Formula, Space group, Theory, Shear modulus (Hill average) [GPa], Young's modulus (Hill average) [GPa], Elastic constant C11 [GPa], Elastic constant C12 [GPa], Elastic constant C13 [GPa], Elastic constant C33 [GPa]
Ca2CdCuS4, P4/mmm, PET-OMAD-S (machine-learned potential), 33.63, 87.00, 144.0, 32.89, 32.55, 147.6
Ce2LaO3, P-3m1, DFT (PBEsol), 83.23, 211.8, 259.4, 92.33, 114.2, 236.3